Computed values

Within r²SCAN + spin-orbit coupling, conduction-band electrons in orthorhombic Ba₂InS₅Y in Cmc2₁, orthorhombic is found to have a thermoelectric power (TEP) at 900 K with doping of 1e+18 per cubic centimetre of -542 μV K⁻¹, a thermoelectric power (TEP) at 900 K with doping of 1e+19 per cubic centimetre of -347 μV K⁻¹ and a thermoelectric power (TEP) at 900 K with doping of 1e+20 per cubic centimetre of -176 μV K⁻¹.

Within HSE06 + spin-orbit coupling, valence-band holes in cubic antiperovskite BiNSr₃ is found to have a thermoelectric power (TEP) at 900 K with doping of 1e+18 per cubic centimetre of 251 μV K⁻¹, a thermoelectric power (TEP) at 900 K with doping of 1e+19 per cubic centimetre of 281 μV K⁻¹ and a thermoelectric power (TEP) at 900 K with doping of 1e+20 per cubic centimetre of 128 μV K⁻¹.

Valence-band holes in orthorhombic strontium hexafluorozirconate in Cmme, orthorhombic was studied in HSE06 + spin-orbit coupling, where its thermoelectric power (TEP) at 900 K with doping of 1e+18 per cubic centimetre equals 840 μV K⁻¹, its thermoelectric power (TEP) at 900 K with doping of 1e+19 per cubic centimetre equals 642 μV K⁻¹, its thermoelectric power (TEP) at 900 K with doping of 1e+20 per cubic centimetre equals 444 μV K⁻¹ and its thermoelectric power (TEP) at 900 K with doping of 1e+21 per cubic centimetre equals 248 μV K⁻¹.

Within r²SCAN + spin-orbit coupling, conduction-band electrons in monoclinic CuPSe₄ in C2/c, monoclinic (remark: The undoped crystal's own electrons and holes change the coefficient by 10 μV/K or more up to 10¹⁸ per cm³ at 600 K and up to 10¹⁹ at 900 K, and the second set's often at heavier doping and lower temperature too. Those values hang on the gap, and on giving electrons and holes the same relaxation time. r2SCAN usually makes a gap too narrow. HSE06 gives these bands a gap of 1.24 eV) is found to have a thermoelectric power (TEP) at 900 K with doping of 1e+18 per cubic centimetre of -274 μV K⁻¹, a thermoelectric power (TEP) at 900 K with doping of 1e+19 per cubic centimetre of -380 μV K⁻¹, a thermoelectric power (TEP) at 900 K with doping of 1e+20 per cubic centimetre of -336 μV K⁻¹ and a thermoelectric power (TEP) at 900 K with doping of 1e+21 per cubic centimetre of -146 μV K⁻¹.

Conduction-band electrons in orthorhombic zinc monoarsenide in Pbca, orthorhombic was studied in HSE06 + spin-orbit coupling, where its thermoelectric power (TEP) at 900 K with doping of 1e+18 per cubic centimetre equals -558 μV K⁻¹, its thermoelectric power (TEP) at 900 K with doping of 1e+19 per cubic centimetre equals -418 μV K⁻¹, its thermoelectric power (TEP) at 900 K with doping of 1e+20 per cubic centimetre equals -229 μV K⁻¹ and its thermoelectric power (TEP) at 900 K with doping of 1e+21 per cubic centimetre equals -91 μV K⁻¹.

Holes in AgAs2 in P21/c was studied in HSE06 + spin-orbit coupling, where its thermoelectric power (TEP) at 900 K with doping of 1e+18 per cubic centimetre equals 513 μV K⁻¹, its thermoelectric power (TEP) at 900 K with doping of 1e+19 per cubic centimetre equals 490 μV K⁻¹, its thermoelectric power (TEP) at 900 K with doping of 1e+20 per cubic centimetre equals 300 μV K⁻¹ and its thermoelectric power (TEP) at 900 K with doping of 1e+21 per cubic centimetre equals 127 μV K⁻¹.

Within r²SCAN + spin-orbit coupling, valence-band holes in orthorhombic AsCuNa₂ in Cmcm, orthorhombic (remark: The undoped crystal's own electrons and holes change the coefficient by 10 μV/K or more up to 10¹⁹ per cm³ at 900 K, and the second set's often at heavier doping and lower temperature too. Those values hang on the gap, and on giving electrons and holes the same relaxation time. r2SCAN usually makes a gap too narrow. HSE06 gives these bands a gap of 1.27 eV) is found to have a thermoelectric power (TEP) at 900 K with doping of 1e+18 per cubic centimetre of 184 μV K⁻¹, a thermoelectric power (TEP) at 900 K with doping of 1e+19 per cubic centimetre of 505 μV K⁻¹, a thermoelectric power (TEP) at 900 K with doping of 1e+20 per cubic centimetre of 321 μV K⁻¹ and a thermoelectric power (TEP) at 900 K with doping of 1e+21 per cubic centimetre of 135 μV K⁻¹.

Valence-band holes in tetragonal Ba₃In₂O₆ in I4/mmm, tetragonal was studied in r²SCAN + spin-orbit coupling, where its thermoelectric power (TEP) at 900 K with doping of 1e+18 per cubic centimetre equals 728 μV K⁻¹, its thermoelectric power (TEP) at 900 K with doping of 1e+19 per cubic centimetre equals 533 μV K⁻¹, its thermoelectric power (TEP) at 900 K with doping of 1e+20 per cubic centimetre equals 337 μV K⁻¹ and its thermoelectric power (TEP) at 900 K with doping of 1e+21 per cubic centimetre equals 167 μV K⁻¹.

Within r²SCAN + spin-orbit coupling, holes in YMgCuP2 in P3m1 (remark: The undoped crystal's own electrons and holes change the coefficient by 10 μV/K or more up to 10¹⁹ per cm³ at 600 K and up to 10¹⁹ at 900 K, and the second set's often at heavier doping and lower temperature too. Those values hang on the gap, and on giving electrons and holes the same relaxation time. r2SCAN usually makes a gap too narrow. HSE06 gives these bands a gap of 0.77 eV) is found to have a thermoelectric power (TEP) at 900 K with doping of 1e+18 per cubic centimetre of 39 μV K⁻¹, a thermoelectric power (TEP) at 900 K with doping of 1e+19 per cubic centimetre of 152 μV K⁻¹, a thermoelectric power (TEP) at 900 K with doping of 1e+20 per cubic centimetre of 200 μV K⁻¹ and a thermoelectric power (TEP) at 900 K with doping of 1e+21 per cubic centimetre of 79 μV K⁻¹.

Valence-band holes in orthorhombic IrSiTa in Pnma, orthorhombic was studied in HSE06 + spin-orbit coupling, where its thermoelectric power (TEP) at 900 K with doping of 1e+18 per cubic centimetre equals -8 μV K⁻¹, its thermoelectric power (TEP) at 900 K with doping of 1e+19 per cubic centimetre equals -8 μV K⁻¹, its thermoelectric power (TEP) at 900 K with doping of 1e+20 per cubic centimetre equals -7 μV K⁻¹ and its thermoelectric power (TEP) at 900 K with doping of 1e+21 per cubic centimetre equals 1 μV K⁻¹.

Valence-band holes in monoclinic AlK₃O₃ in C2/m, monoclinic was studied in r²SCAN + spin-orbit coupling (remark: The holes are so heavy that they may hop rather than move in bands, which the calculation assumes), where its thermoelectric power (TEP) at 900 K with doping of 1e+18 per cubic centimetre equals 874 μV K⁻¹, its thermoelectric power (TEP) at 900 K with doping of 1e+19 per cubic centimetre equals 675 μV K⁻¹, its thermoelectric power (TEP) at 900 K with doping of 1e+20 per cubic centimetre equals 477 μV K⁻¹ and its thermoelectric power (TEP) at 900 K with doping of 1e+21 per cubic centimetre equals 278 μV K⁻¹.

Valence-band holes in tetragonal Bi₂Ca₂OSr₂ in I4/mmm, tetragonal was studied in r²SCAN + spin-orbit coupling (remark: The undoped crystal's own electrons and holes change the coefficient by 10 μV/K or more up to 10¹⁸ per cm³ at 900 K, and the second set's often at heavier doping and lower temperature too. Those values hang on the gap, and on giving electrons and holes the same relaxation time. r2SCAN usually makes a gap too narrow. HSE06 gives these bands a gap of 0.76 eV), where its thermoelectric power (TEP) at 900 K with doping of 1e+18 per cubic centimetre equals 271 μV K⁻¹, its thermoelectric power (TEP) at 900 K with doping of 1e+19 per cubic centimetre equals 344 μV K⁻¹, its thermoelectric power (TEP) at 900 K with doping of 1e+20 per cubic centimetre equals 168 μV K⁻¹ and its thermoelectric power (TEP) at 900 K with doping of 1e+21 per cubic centimetre equals 47 μV K⁻¹.